| compound | symmetry | case | functional | theoretical energy band gap [eV] |
|---|---|---|---|---|
| Ga3P2As(001) slab | C2/m | 10.0 Å thick | HISS+SOC | 0.00 |